Relaxed structures from a DFT study of As on Ga's site at the P core of the 90° Shockley partial in GaP (F-43m)

They can include metastable forms and reference structures, such as a clean host or a free molecule. Learned potentials proposed many of the starting structures, and made any amorphous part.

The defect in the dipole's cell (AsGa287P288, charge -3, net moment 1 μB), relaxed in r2SCAN:
576
Lattice="18.8726 -18.9398 0.0166 21.1277 18.9398 -0.0294 0 0 15.4207" pbc="T T T"
P 19.662 -16.178 0.032
Ga 21.86 -15.382 0.026
P 15.099 -12.993 0.017
P 21.758 -13.02 0.015
Ga 17.324 -12.212 0.018
P 10.562 -9.867 0.021
P 17.281 -9.846 0.012
Ga 19.509 -9.067 0.008
P 19.532 -6.704 0.005
Ga 28.331 -5.986 0.004
Ga 8.262 -5.887 0.021
Ga 15.09 -5.896 0.002
Ga 21.76 -5.916 -0.001
P 28.337 -3.667 -0.002
P 34.777 -3.556 0.04
P 8.173 -3.524 0.021
Ga 3.66 -2.765 0.03
Ga 17.48 -2.748 -0.002
P 17.819 -0.398 -0.003
P 36.743 -0.39 -0.003
P 20.346 2.763 -0.007
P 13.821 2.896 -0.007
Ga 29.51 3.342 -0.005
Ga 22.603 3.545 -0.008
Ga 16.011 3.627 -0.002
Ga 36.349 3.581 -0.009
P 29.476 5.78 0.016
P 22.697 5.911 -0.005
P 16.076 5.972 0.002
Ga 18.283 6.742 -0.004
Ga 24.949 6.671 0
Ga 31.697 6.673 -0.003
P 24.965 9.046 -0.001
P 11.667 9.071 -0.015
P 18.291 9.096 0.003
Ga 27.204 9.834 0.008
Ga 13.863 9.877 0.023
Ga 20.506 9.873 -0.002
P 20.46 12.232 0.003
P 27.167 12.211 -0.002
Ga 16.011 13.026 0.014
Ga 22.678 13.013 -0.002
P 22.571 15.373 0
Ga 18.093 16.181 0.005
Ga 30.482 -2.745 0.106
P 3.337 -0.407 0.095
P 30.221 -0.404 0.095
Ga 1.1 0.398 0.057
Ga 7.602 0.389 0.057
P 13.816 12.23 0.063
Ga 13.386 0.599 0.233
Ga 11.167 0.591 1.298
P 11.764 -3.431 1.793
P 10.563 2.837 1.829
P 18.439 -13.012 1.947
P 25.054 -12.98 1.917
Ga 13.954 -12.223 1.949
Ga 20.652 -12.23 1.941
P 20.606 -9.871 1.935
P 27.225 -9.851 1.912
P 13.923 -9.844 1.938
Ga 16.162 -9.055 1.942
Ga 22.817 -9.082 1.932
Ga 29.445 -9.101 1.925
P 29.418 -6.771 1.929
P 16.188 -6.685 1.942
P 22.826 -6.733 1.927
P 9.447 -6.644 1.942
Ga 25.04 -5.962 1.922
Ga 18.433 -5.907 1.934
Ga 11.702 -5.819 1.878
P 25.097 -3.625 1.914
P 18.55 -3.543 1.935
Ga 27.287 -2.812 1.913
Ga 14.113 -2.693 1.905
Ga 20.8 -2.749 1.918
P 27.815 -0.569 1.92
P 21.122 -0.397 1.903
P 33.483 -0.355 1.871
Ga 16.826 0.407 1.948
Ga 23.402 0.376 1.85
Ga 37.773 0.418 1.937
P 30.759 2.586 1.942
P 23.727 2.734 1.901
P 4.089 2.76 1.936
P 17.047 2.773 1.923
Ga 26.043 3.458 1.905
Ga 32.979 3.507 1.933
Ga 6.256 3.613 1.897
Ga 19.267 3.564 1.922
Ga 12.724 3.683 1.897
P 26.081 5.85 1.914
P 19.365 5.929 1.923
P 32.851 5.886 1.924
P 12.77 6.01 1.921
Ga 28.348 6.605 1.943
Ga 14.98 6.75 1.927
Ga 21.593 6.711 1.921
Ga 8.38 6.753 1.875
P 28.349 9.018 1.928
P 14.976 9.094 1.937
P 21.616 9.077 1.925
Ga 17.179 9.882 1.929
Ga 23.847 9.857 1.924
P 17.129 12.236 1.933
P 23.813 12.226 1.927
Ga 19.332 13.021 1.928
Ga 26.043 13.028 1.929
P 19.219 15.378 1.927
Ga 21.418 16.169 1.922
P 21.13 18.533 1.93
P 16.341 -16.159 1.958
Ga 18.554 -15.373 1.958
Ga 9.441 -9.045 1.953
Ga 31.576 -5.881 2.005
P 4.829 -3.543 1.962
Ga 7.058 -2.692 1.989
Ga 33.653 -2.746 1.964
P 14.631 -0.378 1.975
Ga 4.474 0.403 2.002
P 31.467 -3.511 2.096
P 6.756 -0.333 2.112
As 31.145 0.192 2.105
P 11.318 -0.349 3.523
Ga 26.613 0.252 3.713
Ga 26.114 -9.112 3.845
P 26.098 -6.782 3.85
P 12.804 -6.636 3.838
P 28.263 -3.763 3.835
P 21.85 -3.567 3.848
Ga 24.076 -2.784 3.832
Ga 10.75 -2.643 3.772
P 24.355 -0.437 3.815
P 27.123 2.613 3.84
P 13.751 2.774 3.812
P 20.357 2.762 3.843
P 7.296 2.887 3.845
Ga 22.615 3.539 3.827
Ga 15.957 3.563 3.845
Ga 9.49 3.663 3.774
P 22.708 5.912 3.839
P 9.478 6.001 3.795
Ga 18.261 6.715 3.849
Ga 24.961 6.681 3.833
Ga 11.68 6.763 3.845
P 11.665 9.095 3.848
P 24.985 9.064 3.843
Ga 27.23 9.866 3.846
P 27.223 12.264 3.847
P 19.663 -16.178 3.886
Ga 21.866 -15.383 3.881
P 15.096 -13.003 3.878
P 21.754 -13.026 3.87
Ga 17.32 -12.22 3.875
Ga 23.956 -12.233 3.859
P 10.56 -9.883 3.874
P 17.28 -9.856 3.867
P 23.906 -9.884 3.856
Ga 19.506 -9.075 3.863
Ga 12.79 -9.032 3.86
P 19.528 -6.714 3.859
Ga 28.315 -6.062 3.86
Ga 15.069 -5.871 3.869
Ga 21.751 -5.923 3.852
Ga 8.334 -5.786 3.876
P 34.793 -3.555 3.871
P 15.163 -3.5 3.875
P 8.357 -3.37 3.882
Ga 3.632 -2.773 3.877
Ga 17.454 -2.734 3.862
P 3.314 -0.411 3.878
P 17.809 -0.384 3.91
P 36.717 -0.39 3.864
Ga 1.083 0.398 3.871
Ga 13.527 0.394 3.885
Ga 20.066 0.404 3.857
Ga 34.471 0.418 3.858
P 34.119 2.771 3.882
Ga 29.491 3.252 3.908
Ga 36.34 3.573 3.863
P 29.472 5.727 3.859
P 16.047 5.927 3.851
Ga 31.687 6.649 3.855
P 18.277 9.076 3.852
Ga 13.87 9.874 3.858
Ga 20.494 9.862 3.851
P 13.829 12.217 3.874
P 20.448 12.223 3.854
Ga 16.017 13.028 3.858
Ga 22.665 13.005 3.851
P 22.55 15.366 3.85
Ga 18.103 16.184 3.855
Ga 30.324 -2.758 4.086
Ga 7.744 0.581 4.11
P 29.661 -0.5 4.592
Ga 9.959 0.581 5.171
P 27.682 -0.656 5.601
P 33.399 -0.424 5.747
Ga 23.352 0.396 5.746
P 10.536 2.827 5.684
Ga 25.997 3.497 5.73
Ga 12.735 3.59 5.747
Ga 8.38 6.735 5.738
P 16.335 -16.171 5.824
Ga 18.548 -15.381 5.817
P 18.433 -13.018 5.806
P 25.049 -12.986 5.799
Ga 13.952 -12.218 5.802
Ga 20.648 -12.235 5.799
P 20.601 -9.875 5.793
P 27.22 -9.865 5.773
P 13.924 -9.842 5.786
Ga 9.44 -9.051 5.798
Ga 16.163 -9.06 5.792
Ga 22.813 -9.087 5.782
Ga 29.434 -9.107 5.795
P 29.416 -6.782 5.798
P 16.193 -6.694 5.785
P 22.818 -6.738 5.782
P 9.445 -6.649 5.801
Ga 25.033 -5.98 5.777
Ga 31.61 -5.987 5.832
Ga 18.434 -5.913 5.785
Ga 11.698 -5.823 5.784
P 4.803 -3.569 5.793
P 18.552 -3.553 5.781
P 25.066 -3.64 5.775
P 11.751 -3.429 5.782
Ga 27.274 -2.95 5.763
Ga 20.798 -2.756 5.776
Ga 33.685 -2.779 5.802
Ga 7.018 -2.707 5.79
Ga 14.07 -2.672 5.825
P 21.117 -0.404 5.781
Ga 4.308 0.39 5.835
Ga 16.673 0.415 5.832
Ga 37.789 0.405 5.796
P 23.702 2.748 5.759
P 4.079 2.76 5.796
P 17.027 2.77 5.778
Ga 32.941 3.532 5.82
Ga 6.255 3.607 5.794
Ga 19.26 3.553 5.767
P 12.76 5.945 5.758
P 19.361 5.921 5.773
P 26.066 5.876 5.762
P 32.852 5.905 5.788
Ga 28.335 6.622 5.762
Ga 14.964 6.731 5.775
Ga 21.592 6.7 5.766
P 28.343 9.028 5.77
P 14.967 9.083 5.783
P 21.612 9.067 5.774
Ga 23.844 9.844 5.77
Ga 17.174 9.87 5.778
P 17.128 12.225 5.78
P 23.803 12.212 5.773
Ga 19.332 13.018 5.782
Ga 26.031 13.009 5.768
P 19.223 15.376 5.782
Ga 21.423 16.171 5.782
P 21.167 18.539 5.786
P 31.549 -3.663 5.869
P 6.494 -0.389 5.862
P 14.378 -0.319 5.943
P 30.724 2.662 5.892
Ga 31.146 0.314 6.159
P 9.803 -0.374 7.376
Ga 10.396 -2.669 7.621
P 24.462 -0.417 7.635
Ga 26.764 0.34 7.564
Ga 9.505 3.63 7.627
P 19.665 -16.181 7.743
Ga 21.862 -15.383 7.737
P 15.08 -13.016 7.734
P 21.759 -13.021 7.727
Ga 17.307 -12.226 7.733
Ga 23.951 -12.197 7.715
P 10.558 -9.87 7.733
P 17.272 -9.858 7.724
P 23.914 -9.852 7.712
Ga 12.796 -9.056 7.716
Ga 19.501 -9.073 7.72
Ga 26.129 -9.085 7.7
P 12.831 -6.675 7.693
P 19.526 -6.709 7.718
P 26.13 -6.743 7.705
Ga 28.347 -5.991 7.723
Ga 8.261 -5.886 7.727
Ga 15.087 -5.899 7.714
Ga 21.754 -5.919 7.711
P 28.372 -3.656 7.706
P 21.857 -3.557 7.71
P 34.794 -3.596 7.724
P 8.173 -3.524 7.729
P 15.21 -3.537 7.709
Ga 3.659 -2.769 7.737
Ga 24.088 -2.766 7.697
Ga 17.477 -2.749 7.711
P 17.817 -0.398 7.711
P 36.719 -0.408 7.712
Ga 34.457 0.333 7.706
Ga 20.05 0.408 7.694
P 27.112 2.696 7.659
P 34.095 2.708 7.731
P 7.347 2.771 7.7
P 20.344 2.764 7.7
P 13.823 2.896 7.701
Ga 29.433 3.438 7.741
Ga 22.6 3.547 7.687
Ga 16.012 3.63 7.705
Ga 36.309 3.553 7.725
P 29.44 5.838 7.717
P 22.696 5.913 7.698
P 9.472 5.969 7.66
P 16.075 5.975 7.706
Ga 11.681 6.723 7.684
Ga 18.284 6.741 7.702
Ga 24.947 6.675 7.694
Ga 31.684 6.668 7.715
P 24.963 9.049 7.701
P 11.67 9.056 7.692
P 18.289 9.095 7.707
Ga 13.871 9.849 7.72
Ga 27.203 9.832 7.699
Ga 20.506 9.87 7.704
P 13.831 12.189 7.748
P 20.458 12.229 7.707
P 27.167 12.21 7.699
Ga 16.021 13 7.711
Ga 22.677 13.009 7.705
P 22.57 15.369 7.706
Ga 18.096 16.168 7.711
Ga 30.57 -2.884 7.845
P 3.335 -0.41 7.8
Ga 1.098 0.394 7.762
Ga 7.602 0.387 7.766
Ga 13.388 0.599 7.943
P 31.105 -0.658 8.279
Ga 11.168 0.59 9.007
P 11.763 -3.428 9.503
P 27.601 -0.476 9.55
P 10.564 2.835 9.539
P 25.052 -12.986 9.627
P 13.907 -9.871 9.649
P 20.61 -9.867 9.645
P 27.22 -9.864 9.623
Ga 22.823 -9.073 9.641
Ga 29.442 -9.134 9.633
P 29.426 -6.81 9.636
P 22.839 -6.718 9.637
Ga 18.427 -5.912 9.646
Ga 25.057 -5.943 9.629
Ga 11.702 -5.816 9.587
P 25.131 -3.588 9.622
P 18.544 -3.546 9.65
Ga 27.351 -2.836 9.621
Ga 14.112 -2.691 9.616
Ga 20.792 -2.748 9.635
P 33.323 -0.488 9.573
P 21.112 -0.394 9.623
Ga 23.381 0.394 9.575
Ga 37.777 0.397 9.64
P 23.703 2.749 9.614
P 4.09 2.756 9.645
P 17.048 2.777 9.634
Ga 25.999 3.494 9.612
Ga 6.256 3.607 9.607
Ga 19.269 3.567 9.634
Ga 12.726 3.68 9.608
P 32.801 5.817 9.635
P 19.365 5.932 9.634
P 26.065 5.877 9.624
P 12.772 6.006 9.631
Ga 8.377 6.741 9.585
Ga 14.983 6.744 9.638
Ga 21.595 6.71 9.631
Ga 28.321 6.659 9.646
P 14.978 9.086 9.649
P 21.615 9.076 9.635
P 28.338 9.053 9.636
Ga 17.181 9.874 9.639
Ga 23.848 9.854 9.634
P 17.132 12.224 9.643
P 23.811 12.223 9.636
Ga 19.334 13.013 9.637
Ga 26.043 13.022 9.636
P 19.224 15.367 9.635
Ga 21.42 16.163 9.63
P 21.136 18.526 9.634
P 16.344 -16.176 9.666
Ga 18.552 -15.377 9.666
P 18.438 -13.015 9.656
Ga 13.913 -12.264 9.66
Ga 20.652 -12.228 9.651
Ga 16.148 -9.071 9.653
Ga 9.44 -9.034 9.66
P 16.181 -6.696 9.654
P 9.445 -6.636 9.651
Ga 31.616 -6.014 9.723
P 4.828 -3.548 9.67
Ga 33.724 -2.794 9.667
Ga 7.057 -2.694 9.698
P 14.631 -0.376 9.688
Ga 4.473 0.399 9.709
Ga 16.826 0.411 9.661
P 30.495 2.616 9.704
Ga 32.851 3.39 9.652
P 31.573 -3.692 9.793
P 6.755 -0.336 9.821
Ga 29.792 0.308 9.907
P 11.317 -0.348 11.233
P 12.805 -6.632 11.547
P 28.313 -3.777 11.531
Ga 24.095 -2.772 11.548
Ga 10.749 -2.642 11.483
P 24.368 -0.416 11.537
Ga 26.595 0.345 11.473
Ga 34.47 0.365 11.463
P 13.751 2.775 11.524
Ga 9.49 3.658 11.485
P 9.477 5.995 11.506
P 19.669 -16.181 11.591
Ga 21.869 -15.383 11.589
P 15.088 -13.018 11.581
P 21.756 -13.025 11.578
Ga 17.314 -12.226 11.58
Ga 23.958 -12.231 11.568
P 10.559 -9.867 11.581
P 17.279 -9.86 11.575
P 23.908 -9.881 11.566
Ga 19.506 -9.074 11.572
Ga 26.116 -9.112 11.554
Ga 12.79 -9.027 11.566
P 26.104 -6.778 11.556
P 19.534 -6.712 11.568
Ga 28.325 -6.085 11.556
Ga 15.069 -5.869 11.578
Ga 21.758 -5.916 11.562
Ga 8.334 -5.782 11.587
P 21.865 -3.558 11.556
P 34.819 -3.583 11.595
P 15.162 -3.498 11.586
P 8.355 -3.367 11.593
Ga 3.633 -2.777 11.588
Ga 17.451 -2.731 11.574
P 3.318 -0.415 11.588
P 17.809 -0.382 11.625
P 36.742 -0.403 11.571
Ga 1.089 0.394 11.576
Ga 13.526 0.395 11.597
Ga 20.066 0.408 11.579
P 27.09 2.689 11.562
P 34.101 2.728 11.559
P 20.357 2.766 11.56
P 7.295 2.884 11.555
Ga 22.613 3.545 11.555
Ga 29.425 3.453 11.614
Ga 15.958 3.565 11.558
Ga 36.319 3.554 11.552
P 29.437 5.848 11.591
P 16.047 5.93 11.567
P 22.707 5.916 11.557
Ga 18.261 6.717 11.563
Ga 24.959 6.685 11.56
Ga 31.687 6.671 11.556
Ga 11.681 6.754 11.557
P 11.668 9.083 11.56
P 18.276 9.078 11.569
P 24.983 9.067 11.561
Ga 13.88 9.844 11.587
Ga 20.494 9.861 11.565
Ga 27.226 9.874 11.568
P 13.85 12.176 11.622
P 20.447 12.221 11.568
P 27.221 12.27 11.562
Ga 16.031 13.009 11.578
Ga 22.665 13.003 11.563
P 22.55 15.363 11.562
Ga 18.121 16.178 11.569
Ga 30.442 -2.916 11.711
Ga 7.742 0.578 11.82
P 29.875 -0.618 12.128
Ga 9.958 0.58 12.883
P 27.839 -0.614 13.209
Ga 27.336 -2.918 13.446
P 33.493 -0.423 13.427
P 10.535 2.827 13.396
Ga 8.381 6.736 13.447
P 16.343 -16.168 13.513
Ga 18.554 -15.378 13.517
P 18.439 -13.014 13.51
P 25.049 -12.985 13.509
Ga 13.963 -12.206 13.504
Ga 20.653 -12.23 13.506
P 20.608 -9.868 13.501
P 27.222 -9.863 13.481
P 13.93 -9.833 13.492
Ga 16.168 -9.054 13.5
Ga 22.821 -9.076 13.491
Ga 29.437 -9.105 13.501
Ga 9.441 -9.044 13.512
P 29.417 -6.778 13.506
P 16.197 -6.689 13.492
P 22.833 -6.723 13.489
P 9.445 -6.644 13.512
Ga 25.051 -5.957 13.484
Ga 18.44 -5.909 13.494
Ga 11.698 -5.82 13.493
P 4.803 -3.569 13.507
P 25.113 -3.608 13.475
P 18.559 -3.549 13.488
P 11.75 -3.427 13.492
Ga 20.806 -2.753 13.487
Ga 33.698 -2.784 13.509
Ga 7.018 -2.707 13.502
Ga 14.069 -2.671 13.535
P 21.134 -0.402 13.494
Ga 4.306 0.39 13.546
Ga 16.671 0.416 13.544
Ga 23.378 0.394 13.492
Ga 37.812 0.409 13.49
P 23.705 2.749 13.488
P 30.744 2.701 13.489
P 4.079 2.76 13.506
P 17.027 2.771 13.491
Ga 25.999 3.494 13.496
Ga 6.255 3.608 13.504
Ga 12.734 3.591 13.46
Ga 19.26 3.555 13.484
Ga 32.96 3.563 13.477
P 12.76 5.946 13.473
P 19.361 5.923 13.488
P 26.068 5.876 13.495
P 32.862 5.929 13.484
Ga 28.328 6.647 13.523
Ga 14.965 6.729 13.497
Ga 21.592 6.702 13.485
P 28.34 9.045 13.502
P 14.969 9.08 13.518
P 21.612 9.068 13.489
Ga 23.844 9.845 13.489
Ga 17.174 9.873 13.5
P 17.129 12.229 13.511
P 23.803 12.213 13.488
Ga 19.334 13.019 13.499
Ga 26.031 13.01 13.485
P 19.226 15.377 13.503
Ga 21.427 16.172 13.497
P 21.185 18.539 13.499
Ga 31.61 -5.977 13.555
P 31.552 -3.643 13.621
P 6.493 -0.389 13.575
P 14.376 -0.317 13.654
Ga 31.31 0.384 13.661
P 9.803 -0.374 15.088
Ga 10.396 -2.67 15.333
P 24.533 -0.43 15.345
Ga 34.515 0.427 15.344
Ga 9.505 3.635 15.338
Ga 23.951 -12.197 15.424
P 23.912 -9.854 15.421
Ga 12.801 -9.051 15.423
Ga 26.126 -9.085 15.408
P 12.833 -6.671 15.401
P 26.121 -6.748 15.414
P 21.869 -3.556 15.412
P 15.212 -3.535 15.417
Ga 24.105 -2.765 15.407
Ga 26.905 0.263 15.394
Ga 20.054 0.406 15.403
P 27.174 2.646 15.384
P 7.347 2.774 15.411
P 34.13 2.776 15.401
P 9.473 5.975 15.37
Ga 11.681 6.734 15.397
